With DD-PBE0 on HSE06 geometries, we obtain for Si on Al's site next to a vacancy of Al in wurtzite AlN [P63mc] (charge 0, spin 1, about C1 symmetry, nucleus: Al with 4 N at 1.86 to 1.92 Å, 5.03 Å from the atom with the most spin) (remark: the isotropic part lacks core polarization) an isotropic ²⁷Al hyperfine coupling a of -14.9 MHz and an axial ²⁷Al hyperfine coupling b (A∥ = a + 2b) of 0.63 MHz.